{"compound": "ZnO (hexagonal, P63mc) with 2.78% Ta occupancy on the Zn site (1.2×10²¹ cm⁻³)", "system": "periodic array of neutral dopants, at the undoped r2SCAN lattice, site symmetry 3m, no spin-orbit coupling", "method": "r2SCAN", "remark": "not checked against measurements; its carriers are neither clearly free nor bound", "shift of the valence band edge on doping (aligned at the host's cores) [eV]": -0.033, "spectral weight kept by the valence band edge [%]": 77, "share of the valence band edge on Ta [%]": 0.1}
{"compound": "gas-phase reaction Co(CO)2(NO)(SMe2) → Co(CO)(NO)(SMe2) + CO", "method": "PBE0-D3(BJ)", "Co-C distance to the leaving ligand in the reactant [Å]": 1.794, "total Wiberg-Mayer bond order to the leaving ligand": 0.74, "relaxed force constant of the bond that breaks [N/m]": 240, "Bader charge on the leaving ligand in the reactant [e]": -0.20, "electronic dissociation energy to unrelaxed fragments [kJ/mol]": 175}
{"compound": "YSi2 (yttrium silicide)", "space_group": "P6/mmm", "system": "r2SCAN structure", "method": "r2SCAN + Boltzmann transport with a constant mean free path", "remark": "this method missed its lab check; the lattice has imaginary phonons at 295 K in one or more functionals; the mean Hall coefficient's sign depends on the scattering that is assumed; the bands' parts of the mean Hall coefficient nearly cancel, so unequal scattering could change even its sign", "ordinary weak-field Hall coefficient at 295 K (negative if electron-like) (field along a) [×10⁻¹⁰ m³/C]": -0.304, "ordinary weak-field Hall coefficient at 295 K (negative if electron-like) (field along c) [×10⁻¹⁰ m³/C]": 0.819, "ordinary weak-field Hall coefficient at 295 K (negative if electron-like) (averaged over directions) [×10⁻¹⁰ m³/C]": 0.070}
{"compound": "gaseous Cu(acac)(PH3)", "system": "acac: acetylacetonato", "method": "PBE0-D3(BJ)", "Cu-O distance (centre to ligand) [Å]": 1.944, "Cu-P distance (centre to ligand) [Å]": 2.109, "intrinsic atomic orbital charge on the central Cu [e]": 0.67, "Bader charge on the central Cu [e]": 0.59}
{"compound": "amorphous InGaZnO4 (cooled at 270 K/ps)", "system": "O atom (bonded to 4 In; 2.29 Å from the defect) at interstitial H (charge -1; as a hydroxyl; nearest metals Zn at 2.2 Å, Zn at 2.3 Å, In at 2.5 Å, In at 2.6 Å and In at 2.7 Å)", "method": "HSE06 on r2SCAN geometries", "remark": "such values missed their lab check; a learned potential made the glass; metals trap two of the electrons, and in HSE06 such forms are almost never as stable as charge +1; includes a lasting rearrangement of the glass", "quadrupole coupling C_Q of ¹⁷O [MHz]": 2.25}
{"compound": "amorphous SiO2 with 4.1 OH/nm²", "system": "reaction O-H* + HfCl4 → O-HfCl3* + HCl, 1.45 nm² cell, gas at 10 Pa", "method": "transition-state theory on ωB97M-V//r2SCAN+rVV10", "remark": "not checked against measurements; one patch of a glass that a learned potential made; the slab has a lower form", "Arrhenius activation energy of desorption of the gaseous product (250 °C) [eV]": 0.41, "log10 of the rate constant of desorption of the gaseous product in s⁻¹ (250 °C)": 11.7}
{"compound": "bare TiN(100) slab", "system": "reaction [C6H6N]* + RuCp2 → C5H5* + [C6H6N]Ru(C5H5) (RuCp2 = bis(cyclopentadienyl)ruthenium) at a full inhibitor layer of aniline (bound by aniline → C6H6N* + ½ H2; 4.5 per nm²), 1.78 nm² cell, gas at 10 Pa", "method": "transition-state theory on r2SCAN+rVV10", "remark": "not checked against measurements; from a constrained structure, not a true saddle; its electronic state is in doubt; the final products' energy is unknown; with estimated vibrations", "log10 of the net rate per site in s⁻¹, ignoring competing reactions (150 °C)": -50.2, "log10 of the net rate per site in s⁻¹, ignoring competing reactions (250 °C)": -40.6, "log10 of the net rate per site in s⁻¹, ignoring competing reactions (350 °C)": -34.0}
{"compound": "slab model of the orthorhombic Pca21 Hf0.5Zr0.5O2 (010) surface (free-standing, 4 cation layers)", "system": "polar axis c, Hf and Zr in alternate planes, bare", "method": "r2SCAN+rVV10", "remark": "not checked against measurements", "surface energy (mean of both faces) [J/m2]": 2.2, "energy relative to the bulk monoclinic (P21/c) phase [meV per cation]": 943.2, "energy of the crystal that it was cut from relative to the bulk monoclinic (P21/c) phase [meV per cation]": 38.7, "magnitude of the difference between its faces' vacuum levels [eV]": 0.00}
{"compound": "adsorbed SiH4 on Si(111):CH3 with every surface Si site bearing one CH3", "system": "coverage 0.87 per nm², intact", "method": "CCSD(T)-corrected RPA+rSE//r2SCAN+rVV10", "remark": "not checked against measurements", "adsorption energy (negative if bound) [eV]": -0.13}
{"compound": "rock salt-type GaN:Ca,Ta (4.17% Ca, 2.08% Ta, relative to all cations)", "system": "stress-free, one quasi-random Ga45Ca2TaN48 cell", "method": "LDA", "remark": "not checked against measurements", "lattice constant a [Å]": 4.218}
{"compound": "HCl-induced splitting of the Si–N bond in a water-solvated silicon nitride cluster (Si(NHSiH3)2(OH)-NHSiH3)", "system": "3 further explicit waters, etchant at 1 mol/L, its parts already together, associative path", "method": "PBE0-D3(BJ)/SMD//B3LYP-D4", "remark": "this method missed its lab check; ωB97M-V's Si-N barriers are far below those from measured etch rates", "Gibbs energy barrier at 25 °C (largest rise from the reactants or any minimum reached first) [kJ/mol]": 52.7, "log10 of the Eyring rate per bond in s⁻¹ (25 °C, 1 mol/L of preassociated etchant)": 3.6}
{"compound": "borophosphosilicate glass with three B and two P to 14 Si (modelled as Si28B6P4O75)", "system": "one Ar atom, at one cell's lowest site, centred 3.11 Å from the nearest atom of the undisturbed glass, closest contact Ar to O 3.14 Å, at rest", "method": "r2SCAN+rVV10", "remark": "the glass is a bond-switching model", "Bader charge of Ar [e]": 0.00, "largest displacement of an atom of the glass [Å]": 0.06, "strain energy of the glass [eV]": 0.01}
{"compound": "amorphous In-Ga-Zn-O (In:Ga:Zn = 5:1:6)", "system": "Zn atom (bonded to 4 O at 1.97 to 2.05 Å) (the higher in coupling of 2 such), defect-free, quenched sample 1", "method": "r2SCAN with semicore states", "remark": "such values missed their lab check; a learned potential made the glass", "quadrupole coupling C_Q of ⁶⁷Zn [MHz]": 13.2}
{"compound": "diamond(111) with each topmost C atom bonded to one H atom", "system": "band of the symmetric Mo-O stretch of O bonded to Mo (one mode per cell) at the reacting site after the step C-H* + MoO2Cl2 → C-MoO2Cl* + HCl, 0.9 nm² cell", "method": "rev-vdW-DF2", "remark": "the product may have lower forms", "harmonic wavenumber [cm-1]": 984}
{"compound": "Si_3≡Si• defect near the interface of the ZrO2/SiO2/Si(001) stack", "system": "0.7 Å into the Si from interface 4, the lower (001) face of Si against SiO2, Fermi level at the VBM of Si, against H2 molecules", "method": "r2SCAN", "remark": "one site in one model; not checked against measurements", "formation energy from the H-passivated site (charge 0) [eV]": 0.98, "formation energy from the H-passivated site (charge -1) [eV]": 1.52}
{"compound": "wurtzite AlN with Zn on 16.7% of the cation sites and Zr on 16.7% of the cation sites", "system": "(0001) film at +1% biaxial strain, one quasi-random Al32Zn8Zr8N48 cell", "method": "r2SCAN+rVV10", "density [g/cm³]": 4.201, "effective polar phonon frequency (perpendicular to c) [cm-1]": 571, "effective polar phonon frequency (along c) [cm-1]": 454}
{"compound": "Ni(cyclo[C(CHCH3)CHCHCHCH])(EtCp) adsorbed on Ni-terminated δ-Ni2Si(100) (axes b < a < c)", "method": "rev-vdW-DF2", "net Bader charge on the adsorbate [e]": -0.73, "work function change on adsorption (one adsorbate per 1.57 nm²) [eV]": -0.97, "highest harmonic wavenumber of the adsorbate [cm-1]": 3118}
{"compound": "adsorbed CH3CN on Ir(111)", "method": "rev-vdW-DF2", "remark": "this method missed its lab check", "adsorption energy (negative if bound) [eV]": -1.35, "formation energy (against CH4(g), NH3(g) and H2(g)) [eV]": 2.05}
{"compound": "zinc blende AlAs", "system": "tantalum at an interstitial site (Ta_i)", "method": "r2SCAN with HSE06 band edges", "remark": "a lower state may be missing", "highest stable charge [e]": 2, "lowest stable charge [e]": 0.00}
{"compound": "hexagonal GeO2", "system": "vacancy-mediated chlorine diffusion on the oxygen sublattice, path: the lowest for long-range travel along one line, charge +1", "method": "r2SCAN", "remark": "not checked against measurements", "migration barrier [eV]": 3.54}
{"compound": "outward diffusion of H at the Al-terminated γ-TiAl(110) surface", "system": "indices of the four-atom cell, 1.5 H atoms/nm², from its most stable site up to 2.15 Å deep to that on the surface, no tunneling", "method": "rev-vdW-DF2 + harmonic transition-state theory", "remark": "not checked against measurements", "log10 of the rate constant in s⁻¹ (200 °C)": 7.4, "log10 of the rate constant in s⁻¹ (300 °C)": 8.3, "log10 of the rate constant in s⁻¹ (400 °C)": 9.0}
{"compound": "free-standing (100) slab of tetragonal (P42/nmc) HfO2 with 8 cation layers", "system": "indexed on a 3.6 × 3.6 × 5.2 Å cell, with 1 × (3 O replaced by 2 N) on each face per 37 Å² cell", "method": "HSE06 on r2SCAN+rVV10 geometries", "remark": "not checked against measurements; it may have no barrier to the lower form; rough, as the bare film leaves this phase; only metastable", "energy change from the bare film (per 3 O replaced by 2 N, taking up NH3 and giving off H2O, negative if favorable) [eV]": 4.682}
{"compound": "cuprite Cu2O", "system": "titanium at an interstitial site (Ti_i)", "method": "G0W0 from r2SCAN + r2SCAN relaxation energies", "remark": "a lower state may be missing; spin-orbit coupling matters here, and is left out; less sure for a partly filled d or f shell; a charge may not be stable; an unsure finite-size correction; not converged with the cell's size; not checked against measurements", "transition level above valence band (+3/+2) [eV]": -0.10}
{"compound": "an adatom of Br on free-standing monolayer 2H-WSe2", "method": "rev-vdW-DF2", "remark": "not checked against measurements", "binding energy of the free neutral atom to the sheet (positive if bound) [eV]": 0.93}